Sn$_{4}$Hg$_{2}$Se$_{2}$STe$_{3}$ (space group No. 6) | PBEsol | cell volume per atom: 29.6 A^3/atom
Au$_{5}$Ag$_{2}$Cu (space group No. 139) | PET-OMAD-S (machine-learned potential) | cell volume per atom: 16.2 A^3/atom
Mg$_{6}$SeS$_{5}$ (space group No. 6) | MS1 | cell volume per atom: 23.4 A^3/atom
Cu$_{4}$Al (space group No. 87) | PBEsol | cell volume per atom: 11.8 A^3/atom